| Crystal | Space group | Case | Functional | Remark | Result |
|---|---|---|---|---|---|
| Pt3Se4 | R-3m | P substituting for Se (site 2 of 2), 1 in 16 | DFT (r2SCAN) | doubtful: it includes the strain energy of another functional's geometry | substitution energy E_sub -0.2 eV |
| Hf4NbN5 (001) | I4/m, tetragonal | 4.5 Å film | DFT (r2SCAN) | - | workfunction 2.7 eV |
| ZrTaRu | - | (110)-oriented slab, about 11 Å thick, with Co for the outermost Ru | DFT (PBEsol) | - | mean nearest-neighbor separation 2.596 Å; height difference Δz between the highest and lowest atoms 9.206 Å; substituent–host NN distance in the slab 2.426 Å |
| Pb3Cd5S6Te2 | Cm, monoclinic | V_Pb^0 defect (next to 1 S and 3 Te), 32-atom cell | DFT (PBEsol) | - | calculated largest spacing between adjacent energy levels near the Fermi level 0.665 eV; calculated energy separation between the highest filled and lowest empty states 0.665 eV |
| UFe2Si2 | I4/mmm | - | DFT (r2SCAN) | - | magnetization M 0.3 μB/atom |
| L10 VIr | P4/mmm | Al substituting for Ir, 1 in 16 | HSE12s | doubtful: the cells may differ in a second way, such as a distortion that only some of them made, so their differences needn't come from the stated change | average DOS within approximately ±0.4 eV of the Fermi level 0.522 states/eV per atom |
| MnCr2TeO8 | Cmmm | - | PBEsol+DMFT | not the ground state | maximum long-time d-shell magnetic moment in the paramagnetic phase 2.970 Bohr magnetons; maximum short-time (τ = 0) d-shell moment 3.123 Bohr magnetons |
| ordered TiPtSe3.5Te0.5 | Pm, monoclinic | Mo_Pt defect (next to 5 Se and 1 Te), 1 in 4 | DFT (r2SCAN) | - | average DOS within approximately ±0.4 eV of the Fermi level 0.429 states/eV per atom |
| Zr2SnPtSe8 | P3m1, trigonal | S_Se defect (site 3 of 8), 1 in 32 | rVV10 | - | substitution energy E_sub -0.6 eV |
| LaSc2O4 | I41/amd, tetragonal | In_Sc defect, 1 in 8 | hybrid DFT (HSE06) | - | substitution energy E_sub 0.9 eV |
| Ti2Sn | P63/mmc, hexagonal | Fe_Sn defect, 1 in 12 | DFT (PBEsol) | - | average DOS within approximately ±0.4 eV of the Fermi level 1.024 states/eV per atom |
| Pu2Pd2In (100) | P4/mbm, tetragonal | 7.4 Å film | DFT-LDA | not the ground state | surface energy γ 1.5 J m⁻² |